compound & system & theory & remark & In 3d5/2 core ionization energy (relative to the vacuum level of the surface with no adsorbate, calibrated using one experimental peak) [eV] \\
\hline
clean (110) surface of InP & surface In atom (bonded to 3 P, and to O of the adsorbate; 0.4 Å below the adsorbate-free surface's top heavy atom) beside intact adsorbed hexafluoroacetylacetone (enol), surface coverage 0.68 nm⁻² & r2SCAN ΔSCF on r2SCAN+rVV10 geometries & its lab check passed, but had no case like this; its calibration, in a metal, may not carry over & 449.01 \\